Computed values

According to r²SCAN, a neutral Ba-on-Ca antisite in Ba5Ca in Amm2 (36-atom cell, Ca-rich) has a formation energy of -0.07 eV. At the GGA-PBEsol level, Zr2TiCu in P4/mmm shows a density of states within about 0.2 eV of the Fermi level of 0.759 states/eV per atom, a mean Fermi velocity of 2.882 10⁵ m/s, a shear modulus (Hill average) of 46.17 GPa, a Young's modulus (Hill average) of 122.5 GPa, an elastic constant C11 of 183.4 GPa and an elastic constant C12 of 64.38 GPa. At the r²SCAN level, Ni_Si (q = 0) in CaNi₃Si₂ in P6/mmm, no. 191 (36-atom supercell) shows a density of states within about 0.4 eV of the Fermi level of 0.518 states/eV per atom. According to HISS, the Zr₂Rh₂Au(100) surface in P4/mbm, no. 127 (3.7 Å slab) (remark: doubtful: it includes the strain energy of another functional's geometry) has a surface energy of 1.95 J/m2. According to MACE-MPA-0 (machine-learned potential), UNiPt₄ in F4̄3m, no. 216 has a shear modulus (Hill average) of 77.92 GPa, a Young's modulus (Hill average) of 209.3 GPa, an elastic constant C11 of 301.8 GPa, an elastic constant C12 of 183.0 GPa, an elastic constant C44 of 93.44 GPa and a highest zone-centre vibration of the computed cell of 260.1 cm⁻¹. According to PET-OMAD-S (machine-learned potential), Mg₃Y₃CuSi₂ in P6̄2m, no. 189 has a volume of 20.7 Å³/atom. At the GGA-PBEsol level, a neutral Sc vacancy (site 1 of 2) in Sc4SnC2Se in P-6m2 (32-atom cell, from the pure elements) shows a formation energy of 6.24 eV. According to HISS, a film, in (100) orientation, of SrMg₂PtGa (roughly 9 Å in thickness, outermost Ga sites occupied by Al) has a work function of 3.37 eV. At the HSE level, a (100) film of BeZn2Te3 (about 8 Å thick ({110} on the underlying cubic axes), with O for the outermost Te) shows a computed smallest direct gap of 2.011 eV. At the HISS level, Ca₅CoO₆ in C2/m, no. 12 shows a computed widest gap near the Fermi level of 5.539 eV, a computed gap between filled and empty levels of 5.539 eV and a largest spin moment on one atom of 2.765 μB. According to r2SCAN+rVV10, a neutral Ga vacancy in RuCoGa2 in Fm-3m (32-atom cell) has a density of states within about 0.4 eV of the Fermi level of 0.768 states/eV per atom. According to GGA-PBEsol, CsLaS₂ in R3̄m, no. 166 has a volume of 31.5 Å³/atom.